Ba2F5 in Ibam, no. 72
functional: r²SCAN
elastic shear modulus: 27.0 GPa
Young modulus: 70.7 GPa
Poisson ratio: 0.31
crystal density: 5.18 g/cm³
bulk modulus B: 60.8 GPa
universal anisotropy index A^U: 0.08

Tutton salt Rb2Mg(SO4)2·6H2O
functional: r²SCAN
elastic shear modulus: 10.1 GPa
Young modulus: 26.8 GPa
Poisson ratio: 0.33
crystal density: 2.41 g/cm³
bulk modulus B: 26.4 GPa
universal anisotropy index A^U: 0.73
observed: density 2.386 g/cm³ (monoclinic, 293 K)

CaCu6Si2 in P4/mmm
functional: r²SCAN
elastic shear modulus: 54.6 GPa
Young modulus: 142 GPa
Poisson ratio: 0.30
crystal density: 6.27 g/cm³
bulk modulus B: 117 GPa
universal anisotropy index A^U: 1.7

CuRuO3F in P-1, no. 2
functional: r²SCAN
elastic shear modulus: 53.0 GPa
Young modulus: 136 GPa
Poisson ratio: 0.29
crystal density: 5.60 g/cm³
bulk modulus B: 93.9 GPa
universal anisotropy index A^U: 2.5

C7H6BrN3O in P-1
functional: r2SCAN+rVV10
elastic shear modulus: 6.7 GPa
Young modulus: 17.7 GPa
Poisson ratio: 0.32
crystal density: 2.02 g/cm³
bulk modulus B: 14.3 GPa
universal anisotropy index A^U: 5.9

Ta4Mo3Fe in Pmmm, no. 47
functional: r²SCAN
elastic shear modulus: 96.2 GPa
Young modulus: 253 GPa
Poisson ratio: 0.31
crystal density: 13.7 g/cm³
bulk modulus B: 227 GPa
universal anisotropy index A^U: 0.29

Cs2NiP2S6 in P21/c, no. 14
functional: r2SCAN+rVV10
elastic shear modulus: 11.8 GPa
Young modulus: 30.0 GPa
Poisson ratio: 0.27
crystal density: 3.38 g/cm³
bulk modulus B: 20.4 GPa
universal anisotropy index A^U: 1.8

LaPtSi in I41md, no. 109
functional: r²SCAN
elastic shear modulus: 39.3 GPa
Young modulus: 106 GPa
Poisson ratio: 0.35
crystal density: 9.02 g/cm³
bulk modulus B: 114 GPa
universal anisotropy index A^U: 0.09

CsNdP4O12 in P21, no. 4
functional: r²SCAN
elastic shear modulus: 28.6 GPa
Young modulus: 72.3 GPa
Poisson ratio: 0.26
crystal density: 3.42 g/cm³
bulk modulus B: 50.3 GPa
universal anisotropy index A^U: 0.24

Y3CuGa2Al3 in P-62m, no. 189
functional: r²SCAN
elastic shear modulus: 59.2 GPa
Young modulus: 144 GPa
Poisson ratio: 0.22
crystal density: 5.14 g/cm³
bulk modulus B: 85.7 GPa
universal anisotropy index A^U: 0.61

HoRh6Ge4 in P-6m2, no. 187
functional: r²SCAN
elastic shear modulus: 82.2 GPa
Young modulus: 217 GPa
Poisson ratio: 0.32
crystal density: 10.6 g/cm³
bulk modulus B: 199 GPa
universal anisotropy index A^U: 0.15

CaMg4Ge2 in P42/mnm
functional: r²SCAN
elastic shear modulus: 33.4 GPa
Young modulus: 82.1 GPa
Poisson ratio: 0.23
crystal density: 3.04 g/cm³
bulk modulus B: 50.2 GPa
universal anisotropy index A^U: 0.10

CuZn2InSe4 in I-42m, no. 121
functional: r²SCAN
elastic shear modulus: 26.6 GPa
Young modulus: 70.0 GPa
Poisson ratio: 0.32
crystal density: 5.49 g/cm³
bulk modulus B: 63.4 GPa
universal anisotropy index A^U: 0.89

TiIrPtAl in I-4m2, no. 119
functional: r²SCAN
elastic shear modulus: 104 GPa
Young modulus: 273 GPa
Poisson ratio: 0.31
crystal density: 13.2 g/cm³
bulk modulus B: 234 GPa
universal anisotropy index A^U: 0.82

CaAl2(CO3)2(OH)4·4H2O in P-1
functional: r2SCAN+rVV10
elastic shear modulus: 24.6 GPa
Young modulus: 64.4 GPa
Poisson ratio: 0.31
crystal density: 2.32 g/cm³
bulk modulus B: 48.9 GPa
universal anisotropy index A^U: 3.0

La2YInO in P4/mmm, no. 123
functional: r2SCAN+rVV10
elastic shear modulus: 41.5 GPa
Young modulus: 105 GPa
Poisson ratio: 0.27
crystal density: 6.72 g/cm³
bulk modulus B: 75.3 GPa
universal anisotropy index A^U: 0.50